{"formula": "diamond-cubic Ge", "sg": "Fd-3m", "case": "V on Ge's site, charge -1, 2 unpaired electrons", "xc": "DFT (PBEsol)", "remark": "from a small supercell, whose images affect the defect strongly", "shortest V–Ge distance around V (×4) [Å]": 2.44}